Computed values

[DFT-PBEsol] VCr2Mn3 (P4/mmm, no. 123), substitutional W on the Cr site (W_Cr), 1 in 8: electronic density of states near the Fermi level (within about 0.4 eV) = 1.312 states/eV per atom
[r²SCAN+SOC] Ga3B2NP4 (R3m), (11-20) surface, 6.9 Å film: VBM depth below vacuum = 5.46 eV
[vdW-DF3-opt2] In3Ga2ScN6 (Pmm2) (remark: doubtful: it includes the strain energy of another functional's geometry): alloy formation enthalpy from the Pmm2 parent compounds Ga5ScN6 and In5ScN6 = 21.99 meV/atom
[rVV10] MoTlOI4 (P1, no. 1) (remark: not the ground state; doubtful: the moment doesn't fit the electron count, so bands are partly filled on this k-mesh): highest spin magnetic moment among all atomic sites = 0.450 μ_B
[DFT-r2SCAN] Hf2NiAl3 (P63/mmc, no. 194), substitutional Mo on the Hf site (Mo_Hf), 1 in 12: electronic density of states near the Fermi level (within about 0.4 eV) = 0.718 states/eV per atom
[SOGGA] HgZn4STe4 (Imm2): hole effective mass (harmonic mean over directions) = 0.137 m_0
[r²SCAN+SOC] TaNb3W3Mo (R3m, no. 160): electronic density of states near the Fermi level (within about 0.4 eV) = 0.727 states/eV per atom
[DFT-HSE06] TaNbC2 (P4/nmm), (100) surface, 7.9 Å film (remark: doubtful: it includes the strain energy of another functional's geometry): surface energy per unit area = 3.48 J m-2
[r²SCAN+rVV10] CrFe3Sb4 (P-3m1), In substituting for Sb (next to 3 Cr and 3 Fe), 1 in 16 (remark: doubtful: it includes the strain energy of another functional's geometry): substitution energy = 0.35 eV
[WC] Sc2In3 (P4/m), neutral In vacancy (next to 4 In and 8 Sc), 30-atom cell, Sc-rich (remark: doubtful: it includes the strain energy of another functional's geometry): formation energy = 1.51 eV
[PET-MAD-S 1.6 (machine-learned potential)] LiSrBi (P4/nmm): bulk modulus B = 28 GPa
[DFT-HSE06] ZnTe2V2O10 (P-1, no. 2), neutral O vacancy (Vac_O) (site 1 of 5), 30-atom cell, from the pure elements (remark: doubtful: it includes the strain energy of another functional's geometry): formation energy = 2.16 eV
[HISS] IrSbS(100) (Pca21, no. 29), 6.0 Å film: VBM depth below vacuum = 5.45 eV
[rev-vdW-DF2] SrSnGe (P3m1), In substituting for Sn, 1 in 9 (remark: doubtful): substitution energy = -0.06 eV
[PET-MAD-S 1.6 (machine-learned potential)] YZr2N3 (P-3m1, no. 164): average volume per atom = 12.8 Å3/atom
[TASK] HfRuGa(10-10) (P-62m, no. 189), 12.1 Å film: electronic density of states near the Fermi level (within about 0.2 eV) = 0.483 states/eV per atom